First-principles data

Formula; Case; Method; Remark; Result
Si–O bond scission in SiF3-OSi(OH)3, a molecular model of SiO2, via acidic hydrolysis with H3O⁺ in water; no further explicit waters, etchant at 1 mol/L, associative path; DLPNO-CCSD(T)/CBS//B3LYP-D4 plus ωB97M-V/SMD solvation; "this method missed its lab check; with so few waters the separated reactants lie too high, so the etchant seems too reactive"; "Gibbs energy of the reactant complex relative to the separated reactants (25 °C) 9.8 kJ/mol; Gibbs energy of the first transition state relative to the separated reactants (Si-O forms and H transfer, 25 °C) 117.0 kJ/mol; Gibbs energy of the intermediate relative to the separated reactants (adduct, 25 °C) 75.3 kJ/mol; Gibbs energy of the second transition state relative to the separated reactants (Si-O breaks and H transfer, 25 °C) 87.4 kJ/mol; Gibbs energy of the product complex relative to the separated reactants (25 °C) 57.7 kJ/mol"
aqueous cleavage of the Si-N bond of Si(OPO(OH)2)(OH)2-NHSiH3 (a cluster model of nitride in phosphoric acid) by H2F3⁻; 3 further explicit waters, etchant at 1 mol/L, associative path; ωB97M-V/C-PCM//B3LYP-D4; this method missed its lab check; "Gibbs energy of the reactant complex relative to the separated reactants (25 °C) -4.9 kJ/mol; Gibbs energy of the first transition state relative to the separated reactants (Si-F forms and H transfer, 25 °C) 12.6 kJ/mol; Gibbs energy of the intermediate relative to the separated reactants (adduct, 25 °C) -39.6 kJ/mol; Gibbs energy of the second transition state relative to the separated reactants (Si-N breaks, 25 °C) -33.8 kJ/mol; Gibbs energy of the product complex relative to the separated reactants (25 °C) -80.1 kJ/mol"
aqueous Si-O scission with F⁻ as the etching species (Si(OH)2F-OSi(OH)3 cluster for SiO2); 2 further explicit waters, etchant at 1 mol/L, associative path; LC-ωPBE-D3(BJ)/SMD//B3LYP-D4; this method missed its lab check; "Gibbs energy of the reactant complex relative to the separated reactants (25 °C) -16.2 kJ/mol; Gibbs energy of the first transition state relative to the separated reactants (Si-F forms, 25 °C) 3.2 kJ/mol; Gibbs energy of the intermediate relative to the separated reactants (adduct, 25 °C) -17.3 kJ/mol; Gibbs energy of the second transition state relative to the separated reactants (Si-O breaks, 25 °C) 47.9 kJ/mol; Gibbs energy of the product complex relative to the separated reactants (25 °C) -10.3 kJ/mol"
cleavage of the Ge–Ge bond in Ge(GeH3)(OH)2-GeH3 (Ge cluster model) by F⁻ in aqueous solution; 4 further explicit waters, etchant at 1 mol/L, associative path; LC-ωPBE-D3(BJ)/SMD//B3LYP-D4; this method missed its lab check; "Gibbs energy of the reactant complex relative to the separated reactants (25 °C) 23.4 kJ/mol; Gibbs energy of the first transition state relative to the separated reactants (Ge-F forms, 25 °C) 47.0 kJ/mol; Gibbs energy of the first intermediate relative to the separated reactants (adduct, 25 °C) 40.7 kJ/mol; Gibbs energy of the second transition state relative to the separated reactants (Ge-Ge breaks, 25 °C) 125.2 kJ/mol; Gibbs energy of the second intermediate relative to the separated reactants (with the bond broken and a new group on the center, 25 °C) 115.9 kJ/mol; Gibbs energy of the third transition state relative to the separated reactants (H transfer, 25 °C) 123.3 kJ/mol"
oxidative attack of H2O2 on the Si–Ge bond of the SiF3–Ge(SiH3)3 cluster model of SiGe in water; 3 further explicit waters, etchant at 1 mol/L, multistep oxidation; ωB97M-V/SMD//B3LYP-D4; this method missed its lab check; "Gibbs energy of the reactant complex relative to the separated reactants (25 °C) 28.3 kJ/mol; Gibbs energy of the first transition state relative to the separated reactants (Si-O forms and H transfer, 25 °C) 30.4 kJ/mol; Gibbs energy of the intermediate relative to the separated reactants (adduct, 25 °C) 26.5 kJ/mol; Gibbs energy of the second transition state relative to the separated reactants (Ge-O forms, Si-Ge breaks, O-O breaks and H transfer, 25 °C) 56.6 kJ/mol; Gibbs energy of the product complex relative to the separated reactants (25 °C) -425.7 kJ/mol"
oxidative attack of H2SO5 on the Si–Ge bond of the SiH3–GeH3 cluster model of SiGe in water; 3 further explicit waters, etchant at 1 mol/L, its parts already together, one-step oxidation; LC-ωPBE-D3(BJ)/SMD//B3LYP-D4; this method missed its lab check; "Gibbs energy of the reactant complex relative to the separated reactants (25 °C) 26.8 kJ/mol; Gibbs energy of the transition state relative to the separated reactants (Si-O forms, Ge-O forms, Si-Ge breaks, O-O breaks and 2 H transfers, 25 °C) 147.8 kJ/mol; Gibbs energy of the product complex relative to the separated reactants (25 °C) -422.6 kJ/mol"
the aqueous cleavage of the Si-H bond of Si(SiH3)2(OH)-H (a cluster model of silicon) by NH2O⁻; 3 further explicit waters, etchant at 1 mol/L, associative path; DLPNO-CCSD(T)/CBS//B3LYP-D4 plus ωB97M-V/SMD solvation; this method missed its lab check; "Gibbs energy of the reactant complex relative to the separated reactants (25 °C) -20.9 kJ/mol; Gibbs energy of the first transition state relative to the separated reactants (Si-O forms and H transfer, 25 °C) 13.1 kJ/mol; Gibbs energy of the intermediate relative to the separated reactants (adduct, 25 °C) -9.9 kJ/mol; Gibbs energy of the second transition state relative to the separated reactants (Si-H breaks and 2 H transfers, 25 °C) 45.0 kJ/mol; Gibbs energy of the product complex relative to the separated reactants (25 °C) -88.5 kJ/mol"
Si–Si cleavage through H3PO4-assisted water attack on SiHF2-SiH3 (a molecular model of silicon) in aqueous solution; 3 further explicit waters, etchant at 1 mol/L, associative path; ωB97M-V/C-PCM//B3LYP-D4; this method missed its lab check; "Gibbs energy of the reactant complex relative to the separated reactants (25 °C) 17.3 kJ/mol; Gibbs energy of the first transition state relative to the separated reactants (Si-O forms and H transfer, 25 °C) 53.7 kJ/mol; Gibbs energy of the intermediate relative to the separated reactants (adduct, 25 °C) 46.5 kJ/mol; Gibbs energy of the second transition state relative to the separated reactants (Si-Si breaks and H transfer, 25 °C) 110.9 kJ/mol; Gibbs energy of the product complex relative to the separated reactants (25 °C) -99.6 kJ/mol"
the aqueous oxidation of the Si-Si bond of SiF3-SiH2F (a cluster model of silicon) by H2O2; 3 further explicit waters, etchant at 1 mol/L, multistep oxidation; r2SCAN-D4/SMD//B3LYP-D4; this method missed its lab check; "Gibbs energy of the reactant complex relative to the separated reactants (25 °C) 9.5 kJ/mol; Gibbs energy of the first transition state relative to the separated reactants (Si-O forms, 25 °C) 16.7 kJ/mol; Gibbs energy of the first intermediate relative to the separated reactants (with the bond whole, 25 °C) 7.5 kJ/mol; Gibbs energy of the second transition state relative to the separated reactants (H transfer, 25 °C) 4.9 kJ/mol; Gibbs energy of the second intermediate relative to the separated reactants (with the bond whole, 25 °C) 6.0 kJ/mol; Gibbs energy of the third transition state relative to the separated reactants (2 Si-O bonds form, Si-Si breaks, O-O breaks and H transfer, 25 °C) -3.6 kJ/mol"
H3PO4 etching of the Si–O bond of Si(CH3)2–O in the cyclic cluster Si(CH3)2O(SiH2O) modelling a low-k organosilicate, in aqueous solution; 3 further explicit waters, etchant at 1 mol/L, associative path; LC-ωPBE-D3(BJ)/SMD//B3LYP-D4; this method missed its lab check; "Gibbs energy of the reactant complex relative to the separated reactants (25 °C) 27.5 kJ/mol; Gibbs energy of the first transition state relative to the separated reactants (Si-O forms, 25 °C) 32.3 kJ/mol; Gibbs energy of the first intermediate relative to the separated reactants (adduct, 25 °C) 27.6 kJ/mol; Gibbs energy of the second intermediate relative to the separated reactants (adduct, 25 °C) 46.1 kJ/mol; Gibbs energy of the third transition state relative to the separated reactants (Si-O breaks, 25 °C) 51.8 kJ/mol; Gibbs energy of the product complex relative to the separated reactants (25 °C) -86.4 kJ/mol"
aqueous oxidation of the Si-Si bond of Si(OH)-Si at a corner of a ten-atom cage cut from silicon and capped with H, as on a (111) face (a cluster model of silicon) by peracetic acid with HF; 3 further explicit waters, etchant at 1 mol/L, its parts already together, multistep oxidation; PBE0-D3(BJ)/SMD//B3LYP-D4; this method missed its lab check; "Gibbs energy of the reactant complex relative to the separated reactants (25 °C) 10.1 kJ/mol; Gibbs energy of the first transition state relative to the separated reactants (Si-O forms and 2 H transfers, 25 °C) 75.4 kJ/mol; Gibbs energy of the intermediate relative to the separated reactants (adduct, 25 °C) 63.7 kJ/mol; Gibbs energy of the second transition state relative to the separated reactants (Si-O forms, Si-Si breaks and O-O breaks, 25 °C) 76.9 kJ/mol; Gibbs energy of the product complex relative to the separated reactants (25 °C) -466.8 kJ/mol"
Si-Si bond rupture of Si(OH)F-Si under attack by HF2⁻ (with NH4⁺) in aqueous solution, on an edge of a ten-atom cage of silicon with H caps, as on a (100) face (cluster model); 3 further explicit waters, etchant at 1 mol/L, its parts already together, associative path; ωB97M-V/SMD//B3LYP-D4; this method missed its lab check; "Gibbs energy of the reactant complex relative to the separated reactants (25 °C) 17.2 kJ/mol; Gibbs energy of the first transition state relative to the separated reactants (Si-F forms and 2 H transfers, 25 °C) 33.6 kJ/mol; Gibbs energy of the first intermediate relative to the separated reactants (adduct, 25 °C) 10.8 kJ/mol; Gibbs energy of the second transition state relative to the separated reactants (Si-Si breaks, 25 °C) 42.0 kJ/mol; Gibbs energy of the second intermediate relative to the separated reactants (with the bond broken and a new group on the center, 25 °C) 33.8 kJ/mol; Gibbs energy of the product complex relative to the separated reactants (25 °C) -115.4 kJ/mol"